Simulation summary

According to DFT (r2SCAN), Ba2Pd6InAl in C2/m has an avg. Bader vol. (Ba) of 27.0 Å3, an avg. Bader vol. (Pd) of 24.0 Å3, an avg. Bader vol. (In) of 22.0 Å3 and an avg. Bader vol. (Al) of 8.9 Å3.
At the DFT (r2SCAN) level, Ca2MnAs2 in Cmc2_1 shows an avg. Bader vol. (Ca) of 14.8 Å3, an avg. Bader vol. (Mn) of 15.7 Å3 and an avg. Bader vol. (As) of 38.4 Å3.
At the r2SCAN+rVV10 level, Ba3SeF3 in R-3 shows an avg. Bader vol. (Ba) of 29.6 Å3, an avg. Bader vol. (Se) of 41.3 Å3 and an avg. Bader vol. (F) of 17.6 Å3.
At the DFT (r2SCAN) level, Mg2Ni6B in Fm-3m shows an avg. Bader vol. (Mg) of 5.0 Å3, an avg. Bader vol. (Ni) of 13.9 Å3 and an avg. Bader vol. (B) of 7.4 Å3.